hexagonal TaRhGa (P63/mmc) by DFT-r2SCAN → absorption of a small sphere in water (400 to 700 nm) 12 μm²/μm³, absorption of a small sphere in water (700 to 1350 nm) 3.6 μm²/μm³
tetragonal SmSbTe (P4/nmm) by r2SCAN+rVV10 → absorption of a small sphere in water (400 to 700 nm) 14 μm²/μm³, absorption of a small sphere in water (700 to 1350 nm) 7.3 μm²/μm³
HfAuGa (P-6m2) by DFT-r2SCAN → absorption of a small sphere in water (400 to 700 nm) 11 μm²/μm³, absorption of a small sphere in water (700 to 1350 nm) 3.3 μm²/μm³
orthorhombic Ni5Cu6Zn (Cmmm) by DFT-r2SCAN → absorption of a small sphere in water (400 to 700 nm) 19 μm²/μm³, absorption of a small sphere in water (700 to 1350 nm) 4.2 μm²/μm³